Simulation summary

Ar–Lu pair (neutral atoms, isolated), lowest electronic state found, head-on collision, by centre-of-mass energy / scalar-relativistic Hartree-Fock (remark: not checked against measurements) / r_min at 1000 eV: 0.589 angstrom / r_min at 3000 eV: 0.419 angstrom
Kr–Ir pair (neutral atoms, isolated), lowest electronic state found, head-on collision, by centre-of-mass energy / scalar-relativistic ωB97M-V (remark: not checked against measurements; lacks spin-orbit coupling, which matters here) / r_min at 1 eV: 2.150 angstrom / r_min at 3 eV: 1.938 angstrom / r_min at 10 eV: 1.697 angstrom / r_min at 30 eV: 1.453 angstrom / r_min at 100 eV: 1.180 angstrom
an isolated pair of neutral Cl atoms, lowest electronic state found, head-on collision, by centre-of-mass energy / scalar-relativistic MP2 (remark: not checked against measurements) / r_min at 1 eV: 1.573 angstrom / r_min at 3 eV: 1.506 angstrom / r_min at 10 eV: 1.367 angstrom / r_min at 30 eV: 1.184 angstrom / r_min at 100 eV: 0.945 angstrom / r_min at 300 eV: 0.683 angstrom
an isolated pair of neutral H and Rh atoms, lowest electronic state found, head-on collision, by centre-of-mass energy / scalar-relativistic PBE0 (remark: not checked against measurements) / r_min at 1000 eV: 0.1904 angstrom / r_min at 3000 eV: 0.1021 angstrom
Cd–W pair (neutral atoms, isolated), lowest electronic state found, head-on collision, by centre-of-mass energy / scalar-relativistic MP2 (remark: not checked against measurements; lacks spin-orbit coupling, which matters here) / r_min at 1 eV: 2.221 angstrom / r_min at 3 eV: 2.051 angstrom / r_min at 10 eV: 1.795 angstrom / r_min at 30 eV: 1.519 angstrom / r_min at 100 eV: 1.219 angstrom
an isolated pair of neutral F and Ar atoms, lowest electronic state found, head-on collision, by centre-of-mass energy / scalar-relativistic PBE0 (remark: not checked against measurements) / r_min at 1 eV: 1.793 angstrom / r_min at 3 eV: 1.562 angstrom / r_min at 10 eV: 1.263 angstrom / r_min at 30 eV: 0.999 angstrom / r_min at 100 eV: 0.764 angstrom / r_min at 300 eV: 0.571 angstrom
Cd–Te pair (neutral atoms, isolated), lowest electronic state found, head-on collision, by centre-of-mass energy / scalar-relativistic r2SCAN (remark: not checked against measurements) / r_min at 1 eV: 2.100 angstrom / r_min at 3 eV: 1.970 angstrom / r_min at 10 eV: 1.753 angstrom / r_min at 30 eV: 1.510 angstrom / r_min at 100 eV: 1.233 angstrom / r_min at 300 eV: 0.990 angstrom
an isolated pair of neutral Cl and Pd atoms, lowest electronic state found, head-on collision, by centre-of-mass energy / scalar-relativistic Hartree-Fock (remark: not checked against measurements) / r_min at 1 eV: 1.796 angstrom / r_min at 3 eV: 1.705 angstrom / r_min at 10 eV: 1.520 angstrom / r_min at 30 eV: 1.286 angstrom / r_min at 100 eV: 1.016 angstrom / r_min at 300 eV: 0.797 angstrom
Ni–W pair (neutral atoms, isolated), lowest electronic state found, head-on collision, by centre-of-mass energy / scalar-relativistic CCSD(T) (remark: not checked against measurements; lacks spin-orbit coupling, which matters here) / r_min at 10 eV: 1.474 angstrom
an isolated pair of neutral Mn and Ge atoms, lowest electronic state found, head-on collision, by centre-of-mass energy / scalar-relativistic LDA (remark: not checked against measurements) / r_min at 1 eV: 1.670 angstrom / r_min at 3 eV: 1.596 angstrom / r_min at 10 eV: 1.441 angstrom / r_min at 30 eV: 1.240 angstrom / r_min at 100 eV: 0.989 angstrom / r_min at 300 eV: 0.764 angstrom
an isolated pair of neutral Sc and Mn atoms, lowest electronic state found, head-on collision, by centre-of-mass energy / scalar-relativistic ωB97M-V (remark: not checked against measurements) / r_min at 3 eV: 1.590 angstrom / r_min at 10 eV: 1.336 angstrom / r_min at 30 eV: 1.127 angstrom / r_min at 100 eV: 0.889 angstrom / r_min at 300 eV: 0.691 angstrom / r_min at 1000 eV: 0.4997 angstrom
In–Ta pair (neutral atoms, isolated), lowest electronic state found, head-on collision, by centre-of-mass energy / scalar-relativistic Hartree-Fock (remark: not checked against measurements; lacks spin-orbit coupling, which matters here) / r_min at 1 eV: 2.290 angstrom / r_min at 3 eV: 2.113 angstrom / r_min at 10 eV: 1.844 angstrom / r_min at 30 eV: 1.555 angstrom / r_min at 100 eV: 1.240 angstrom
Tc–Lu pair (neutral atoms, isolated), lowest electronic state found, head-on collision, by centre-of-mass energy / scalar-relativistic LDA (remark: not checked against measurements) / r_min at 1000 eV: 0.700 angstrom / r_min at 3000 eV: 0.519 angstrom
Kr–Ta pair (neutral atoms, isolated), lowest electronic state found, head-on collision, by centre-of-mass energy / scalar-relativistic LDA (remark: not checked against measurements) / r_min at 300 eV: 0.925 angstrom / r_min at 1000 eV: 0.682 angstrom / r_min at 3000 eV: 0.504 angstrom
an isolated pair of neutral C and N atoms, lowest electronic state found, head-on collision, by centre-of-mass energy / scalar-relativistic MP2 (remark: not checked against measurements) / r_min at 1 eV: 0.879 angstrom / r_min at 3 eV: 0.857 angstrom / r_min at 10 eV: 0.800 angstrom / r_min at 30 eV: 0.701 angstrom / r_min at 100 eV: 0.542 angstrom / r_min at 300 eV: 0.3576 angstrom
He–Tc pair (neutral atoms, isolated), lowest electronic state found, head-on collision, by centre-of-mass energy / scalar-relativistic r2SCAN (remark: not checked against measurements; r2SCAN's free Tc atom has a configuration that isn't the lowest in CCSD(T)) / r_min at 1 eV: 1.780 angstrom / r_min at 3 eV: 1.408 angstrom / r_min at 10 eV: 1.115 angstrom / r_min at 30 eV: 0.877 angstrom / r_min at 100 eV: 0.631 angstrom